First-principles data

When BaI₈ [P2/m] is calculated with PBE, the net magnetic moment is 0.0 μB per atom.
We ran HSE06 on Ba2Zn4BiAs3 [P21/m] and found that its calculated least direct gap is 0.30 eV.
When Gd2PdO4 [I4/mmm] is calculated with r2SCAN, the volume is 13 Å³ per atom.
When URuGa₅ [P4/mmm] is calculated with r2SCAN, the net magnetic moment is 0.0 μB per atom.